DFT results

Task: estimate the LAK ΔSCF on r²SCAN geometries result for an O atom (of a hydroxyl; neighbours In at 2.14 Å (which has 6 O), Zn at 2.21 Å (6 O); H at 0.981 Å; 0.98 Å from the defect) at interstitial H (charge +1; as a hydroxyl; nearest metals Zn at 2.5 Å, Zn at 2.5 Å, In at 2.6 Å, In at 2.8 Å and In at 3.1 Å) in non-crystalline InGaZnO4 (remark: a learned potential made the glass; includes a lasting rearrangement of the glass; without the cell's charged background, about 0.2 eV higher per unit of positive charge).
Answer: O 1s BE shift vs. mean O BE of the defect-free film 0.99 eV